PBEsol on HSE06 geometries gives Y_Ge in quartz-type germanium dioxide (charge 0, spin 1/2, about C1 symmetry, nucleus: Ge with 4 O at 1.73 to 1.74 Å, 4.43 Å from the atom with the most spin) (remark: a lower, rearranged state exists) a quadrupole coupling eQVzz/h of ⁷³Ge of 6.89 MHz and a net spin on the atom (in its Voronoi cell) of 0.000 electrons.